{"compound": "SrBr2·H2O", "space_group": "Pnma", "method": "r2SCAN meta-GGA", "2p-projected electron count per O site in the occupied bands": 5.0, "oxygen 2p band centre (filled states only, valence band top at zero) [eV]": -5.06, "1s-projected electron count per H site in the occupied bands": 0.4, "hydrogen 1s band centre (filled states only, valence band top at zero) [eV]": -7.67, "4p-projected electron count per Br site in the occupied bands": 5.7, "bromine 4p band centre (filled states only, valence band top at zero) [eV]": -1.08}
{"compound": "VMn5Si2", "space_group": "R-3m, no. 166", "method": "r2SCAN meta-GGA", "small-sphere absorption in water over the 400–700 nm range [μm²/μm³]": 6.3, "small-sphere absorption in water over the 700–1350 nm range [μm²/μm³]": 2.9}
{"compound": "GdGa3(BO3)4", "space_group": "R32", "method": "r2SCAN meta-GGA", "E_VBM − E_VBM(opposite spin) [eV]": 0.00, "opposite-spin CBM relative to the overall CBM [eV]": 1.18}
{"compound": "BaCrV2O8", "space_group": "P-3m1", "method": "r²SCAN+U", "net magnetization [Bohr magnetons per atom]": 0.00}
{"compound": "C5H6AgNO3", "space_group": "P21/c, no. 14", "method": "r²SCAN+rVV10", "shortest N–H distance [Å]": 1.02, "shortest C–H distance [Å]": 1.09, "shortest C–O distance [Å]": 1.24, "shortest Ag–O distance [Å]": 2.18}
{"compound": "LiTmIn2Cl6", "space_group": "P21/c, no. 14", "method": "r²SCAN+rVV10 shifted to the HSE06 gap", "real part of the refractive index for E ∥ b at 589 nm": 2.04, "refractive index (589 nm, nearly ⊥ bc plane)": 2.05, "principal refractive index at 589 nm (axis inclined 5° to c)": 2.05}
{"compound": "Ca2Ir2ZnAl3", "space_group": "Cm, no. 8", "method": "r2SCAN meta-GGA", "interband imaginary permittivity ε″ at 0.5 eV": 63, "interband imaginary permittivity ε″ at 0.75 eV": 39, "interband imaginary permittivity ε″ at 1 eV": 26, "interband imaginary permittivity ε″ at 1.25 eV": 21, "interband imaginary permittivity ε″ at 1.5 eV": 19, "interband imaginary permittivity ε″ at 2 eV": 13}
{"compound": "Zr2IrSi", "space_group": "Amm2", "method": "r2SCAN meta-GGA", "Re εr at 633 nm wavelength": -3.6, "optical dielectric constant (imaginary part, 633 nm)": 30}
{"compound": "CaCoIrAs2", "space_group": "I-4m2, no. 119", "method": "r2SCAN meta-GGA", "plasma frequency [eV]": 2.63, "RMS Fermi velocity [×10⁵ m/s]": 3.71, "resistivity–mean free path product (ρλ) [×10⁻¹⁶ Ω m²]": 27.7, "smallest principal plasma frequency [eV]": 2.47, "highest plasma frequency ωp in any direction [eV]": 2.93, "ρλ product along the best axis [×10⁻¹⁶ Ω m²]": 24.0}
{"compound": "SnVTe4", "space_group": "C2/m, no. 12", "method": "r²SCAN+rVV10", "formation enthalpy [eV atom⁻¹]": -0.28}
{"compound": "Y3Sn5Bi2", "space_group": "Cmmm", "method": "r²SCAN+rVV10", "hyperbolic spectral bandwidth Δ(ħω) [eV]": 0.00, "mean imaginary part of the interband dielectric function from 800 to 2500 nm": 57}
{"compound": "RbNaCeBr6", "space_group": "P-31c, no. 163", "method": "r²SCAN+rVV10", "E_hull [meV per atom]": 30, "cohesive energy Ec [eV atom⁻¹]": 3.51, "volumetric mass density [g/cm3]": 3.58}
{"compound": "K2Cd2SnTe4", "space_group": "C2/m, no. 12", "method": "r²SCAN+rVV10", "effective mass of electrons [m₀]": 0.34}
{"compound": "Ag2MnGeS4", "space_group": "Pna21, no. 33", "method": "r2SCAN meta-GGA", "formation enthalpy [eV atom⁻¹]": -0.52}
{"compound": "Cu2Fe3P6TeO24", "space_group": "P1, no. 1", "method": "r²SCAN+U", "DOS at the Fermi level (SOC included) [per eV per atom]": 0.30}
{"compound": "Li3LaNp2S6", "space_group": "C2/m, no. 12", "method": "r2SCAN meta-GGA", "magnitude of the Np spin magnetic moment with spin-orbit coupling [Bohr magnetons]": 3.46}
{"compound": "Eu2FeSbO6", "space_group": "C2/m, no. 12", "method": "r²SCAN+U", "Fermi-level DOS projected onto Eu 5d orbitals (per eV per Eu atom)": 0.046, "Fermi-level DOS projected onto Eu 4f orbitals (per eV per Eu atom)": 4.39, "Fermi-level DOS projected onto Fe 3d orbitals (per eV per Fe atom)": 0.41, "Fermi-level DOS projected onto Sb 5s orbitals (per eV per Sb atom)": 0.003, "Fermi-level DOS projected onto Sb 5p orbitals (per eV per Sb atom)": 0.002, "Fermi-level DOS projected onto O 2p orbitals (per eV per O atom)": 0.053}
{"compound": "Ti4Co3Ir", "space_group": "R-3m, no. 166", "method": "r2SCAN meta-GGA", "shortest Ti–Co distance [Å]": 2.57, "shortest Ti–Ir distance [Å]": 2.63}
{"compound": "C12H14BiBr5N2", "space_group": "P21/c", "method": "r²SCAN+rVV10", "E_hull [meV per atom]": 163, "cohesive energy Ec [eV atom⁻¹]": 4.46, "volumetric mass density [g/cm3]": 2.81, "formation energy with SOC [eV atom⁻¹]": -0.190}
{"compound": "RbAgBe2F6", "space_group": "C2/c, no. 15", "method": "r2SCAN meta-GGA", "electron density-of-states effective mass [m₀]": 0.81, "effective density of states in the conduction band at 300 K [per cm³]": 1.8e+19, "energy difference between the first and second conduction bands [eV]": 2.12, "hole mass [m₀]": 11, "density of states effective mass of holes [m₀]": 12, "valence band effective density of states Nv at 300 K [per cm³]": 9.8e+20}
{"compound": "Ho2Co3Si5", "space_group": "C2/c, no. 15", "method": "r2SCAN meta-GGA", "remark": "metallic, and in good metals electrons carry most of the heat", "K/G": 1.61, "longitudinal speed of sound [km/s]": 6.10, "shear wave velocity [km/s]": 3.56, "average sound velocity [km/s]": 3.95, "T_Debye [K]": 482, "minimum phonon thermal conductivity [W/m-K]": 1.2}
{"compound": "KBiMgI6", "space_group": "P312", "method": "HSE06 hybrid DFT", "calculated energy band gap [eV]": 3.50}
{"compound": "C6H5O3N", "space_group": "P21/m", "method": "r²SCAN+rVV10", "electron density-of-states effective mass [m₀]": 3.1, "effective density of states in the conduction band at 300 K [per cm³]": 1.4e+20, "energy difference between the first and second conduction bands [eV]": 0.34, "hole mass [m₀]": 3.1, "density of states effective mass of holes [m₀]": 2.9, "valence band effective density of states Nv at 300 K [per cm³]": 1.2e+20}
{"compound": "Mn2NbV3O12", "space_group": "C2/m, no. 12", "method": "r²SCAN+U", "electron density-of-states effective mass [m₀]": 2.8, "effective density of states in the conduction band at 300 K [per cm³]": 1.2e+20, "spacing of the two lowest conduction bands in the spin channel of the CBM [eV]": 0.02, "energy separation to the opposite-spin conduction band minimum [eV]": 0.23, "hole mass [m₀]": 1.4, "density of states effective mass of holes [m₀]": 1.2}